First-principles data

SevenNet-l3i5 (machine-learned potential) predicts that AuGaSe2 (I-42m) has an E_f of -0.38 eV atom⁻¹.
GGA-PBEsol gives MgRhCuGa (F-43m) an E_f of -0.37 eV atom⁻¹.
PET-OMat-S (machine-learned potential) predicts that ordered Ga0.5Al0.5Se (Pnma) has an E_f of -0.63 eV atom⁻¹.
r²SCAN gives La2Au (R-3m) an E_f of -0.46 eV atom⁻¹.
HSE gives HfV2AlIn3 (Fmm2) an E_f of -0.02 eV atom⁻¹.
r²SCAN predicts that BaSrZn2O4 (Pmn21) has an E_f of -2.28 eV atom⁻¹.
HSE gives ZrPdIn2 (P4/mmm) (remark: doubtful: it includes the strain energy of another functional's geometry) an E_f of -0.59 eV atom⁻¹.
r²SCAN gives CuCrSe2 (R3m) an E_f of -0.58 eV atom⁻¹.
rMS-RPBEl gives MgCd2ZnO4 (Pm) (remark: doubtful: it includes the strain energy of another functional's geometry) an E_f of -1.34 eV atom⁻¹.
GGA-PBEsol predicts that TiFeMo (Imma) has an E_f of -0.11 eV atom⁻¹.
HSE predicts that NaLi4NBr2 (R-3m) has an E_f of -1.04 eV atom⁻¹.
GGA-PBEsol gives Cu3In4 (R-3m) an E_f of 0.06 eV atom⁻¹.
GGA-PBEsol gives CaLaPt2Zn2 (P-3m1) an E_f of -0.76 eV atom⁻¹.
SCAN predicts that BaZrAs2O8 (P-3) (remark: doubtful: it includes the strain energy of another functional's geometry) has an E_f of -2.43 eV atom⁻¹.
LDA predicts that ZrTiPbO2 (Cmcm) (remark: doubtful) has an E_f of -2.33 eV atom⁻¹.
rev-vdW-DF2 gives LuVN2 (P63/mmc) (remark: doubtful: it includes the strain energy of another functional's geometry) an E_f of -1.58 eV atom⁻¹.
HSE gives Y2Cu3In (Cm) (remark: doubtful: it includes the strain energy of another functional's geometry) an E_f of -0.33 eV atom⁻¹.
HSE gives Sc2TiPtN (P4/mmm) (remark: doubtful: it includes the strain energy of another functional's geometry) an E_f of -1.37 eV atom⁻¹.
rVV10 gives Bi4SSeTe4 (Cm) an E_f of -0.27 eV atom⁻¹.
AM05 gives CaIn2Te4 (Cccm) (remark: doubtful: it includes the strain energy of another functional's geometry) an E_f of -0.64 eV atom⁻¹.
rVV10 predicts that SnGe3Te4 (P3m1) has an E_f of -0.08 eV atom⁻¹.
OFR2 predicts that SrAu2As2 (I4/mmm) has an E_f of -0.48 eV atom⁻¹.
LDA gives In3P2As (Cm) (remark: doubtful: it includes the strain energy of another functional's geometry) an E_f of -0.20 eV atom⁻¹.
GGA-PBEsol predicts that ScZrLiZn (P4mm) has an E_f of -0.02 eV atom⁻¹.